Simulation summary

Calculations on cadmium substituting for zirconium (CdZr) in monoclinic zirconium dioxide (charge -1, spin 1/2, about C1 symmetry, nucleus: Zr with 7 O at 2.06 to 2.29 Å, 2.15 Å from the atom with the most spin) with PBEsol on HSE06 geometries (remark: this charge is never the stable one; the isotropic part lacks core polarization) yield an axial ⁹¹Zr hyperfine coupling b (A∥ = a + 2b) of 0.41 MHz.
With PBEsol on HSE06 geometries, we obtain for the complex formed by aluminum substituting for hafnium and lanthanum substituting for zirconium (AlHf–LaZr) in ordered Hf0.5Zr0.5O2 [#7] (polar orthorhombic phase, Hf and Zr in alternate (001) planes, charge -1, spin 1/2, about C1 symmetry, nucleus: Zr with 7 O at 2.06 to 2.28 Å, 2.14 Å from the atom with the most spin) (remark: this charge is never the stable one; the isotropic part lacks core polarization) an axial ⁹¹Zr hyperfine coupling b (A∥ = a + 2b) of -0.40 MHz.